At the PBEsol level, ordered PdIn$_{0.5}$Ga$_{0.5}$ (P4/mmm, tetragonal) shows a bulk modulus of 143 GPa.